DFT results

Hf-Ir-Cu-Al compound HfIrCuAl in F-43m, vanadium-for-hafnium substitution, site fraction 1/8 by r2SCAN+SOC -> density of states within about 0.4 eV of the Fermi level 0.526 states/eV per atom
niobium iridium palladium silicide Nb4IrPd3Si4 in Pm, neutral carbon interstitial (C_i), 24-atom simulation cell by r2SCAN -> density of states within about 0.4 eV of the Fermi level 0.489 states/eV per atom
CaMgSi in P4/nmm by LDA -> density of states within about 0.4 eV of the Fermi level 0.181 states/eV per atom
Ba-Ir-Sn compound BaIr2Sn2 in Cmme, platinum-for-iridium substitution (PtIr) (4-fold site), site fraction 1/12 by PBEsol -> density of states within about 0.4 eV of the Fermi level 0.622 states/eV per atom
Mg-Sc-In compound MgSc2In in Cmcm, neutral magnesium monovacancy (VMg), 32-atom simulation cell by r2SCAN -> density of states within about 0.4 eV of the Fermi level 0.771 states/eV per atom
niobium copper phosphide Nb6CuP2 in P-62m by LDA -> density of states within about 0.4 eV of the Fermi level 0.743 states/eV per atom
Ti-Pd compound Ti3Pd5 in P4/mmm, niobium-for-palladium substitution (NbPd) (next to 9 Pd and 5 Ti), site fraction 1/20 by r2SCAN+SOC -> density of states within about 0.4 eV of the Fermi level 0.783 states/eV per atom
Pd2TeSe2S in P2_1 by PBEsol -> density of states within about 0.4 eV of the Fermi level 0.371 states/eV per atom
Co-Cu-Al compound CoCuAl in F-43m, cadmium-for-copper substitution (CdCu), site fraction 1/16 by PBEsol -> density of states within about 0.4 eV of the Fermi level 1.099 states/eV per atom, spin polarisation near the Fermi level -5.14 %, net spin moment of the cell 0.657 μB, largest spin moment on one atom 0.630 μB
AlIn3N3As in Pm by SCAN -> density of states within about 0.4 eV of the Fermi level 0.078 states/eV per atom
Fe-Co compound Fe3Co4 in I4/mmm, neutral carbon interstitial (C_i), 35-atom simulation cell by PBEsol -> density of states within about 0.4 eV of the Fermi level 0.829 states/eV per atom, spin polarisation near the Fermi level -52.95 %, net spin moment of the cell 71.05 μB, largest spin moment on one atom 2.736 μB
molybdenum mononitride (MoN) in P6_3/mmc by rVV10 -> density of states within about 0.4 eV of the Fermi level 0.448 states/eV per atom